{"formula": "clean Ru(0001)", "case": "reaction Ru(tmm)(CO)3 → C7H5O3Ru* + H* (by C-H scission; Ru(tmm)(CO)3 = tricarbonyl(trimethylenemethane)ruthenium) at a full inhibitor layer of 1-hexyne (bound by BuCCH → C6H9* + ½ H2; 6.3 per nm²), 1.57 nm² supercell", "xc": "optB88-vdW//r2SCAN+rVV10", "remark": "not checked against measurements; a structure isn't fully relaxed; from a constrained structure, not a true saddle", "transition-state energy relative to the separated reactants [eV]": 7.39, "surface reaction barrier starting from the adsorbed state [eV]": 7.88, "ΔETS = ETS(with inhibitor) − ETS(without inhibitor), best site on each surface [eV]": 10.11}
{"formula": "standard-density a-SiO2 network prepared by the bond-switch technique", "case": "reaction Si-O + NH3 → Si-NH2 + H-O of one molecule with one Si-O bond, for one representative 1.62 Å Si–O bond, attacked Si coordinated by 4 O, leaving O by 2 Si, Si–O–Si angle 157°", "xc": "r2SCAN on r2SCAN+rVV10 geometries", "remark": "barely checked against measurements; the glass is a bond-switching model; probably about 0.2 eV too low, to judge by coupled cluster on molecules", "ΔE‡ (relative to the separated gas molecule and glass) [eV]": 2.23, "activation barrier ΔE‡ referenced to the molecule's most stable precursor state at the bond [eV]": 2.23}
{"formula": "clean W(110)", "case": "reaction [C2H3O2]* + AlMe2(OiPr) → Me* + [C2H3O2]AlMe(OiPr)* (AlMe2(OiPr) = isopropoxodimethylaluminium) at a full inhibitor layer of acetic acid (bound by AcOH → C2H3O2* + ½ H2; 7.4 per nm²), 1.48 nm² supercell", "xc": "rev-vdW-DF2//r2SCAN+rVV10", "remark": "not checked against measurements; a higher saddle may lie on the way; from a constrained structure, not a true saddle", "transition-state energy relative to the separated reactants [eV]": 0.78, "surface reaction barrier starting from the adsorbed state [eV]": 2.04}
{"formula": "a-Al2O3 slab with 7.2 surface OH per nm²", "case": "reaction O-H* + WF6 → O-WF5* + HF at a full inhibitor layer of aniline (bound by aniline + OH* → C6H6N* + H2O; 4.5 per nm²), 1.11 nm² supercell", "xc": "optB88-vdW//r2SCAN+rVV10", "remark": "not checked against measurements; a higher saddle may lie on the way; an unconfirmed saddle; one patch of a glass that a learned potential made; the slab has a lower form", "transition-state energy relative to the separated reactants [eV]": 2.16, "surface reaction barrier starting from the adsorbed state [eV]": 2.57, "ΔETS = ETS(with inhibitor) − ETS(without inhibitor), best site on each surface [eV]": 2.79}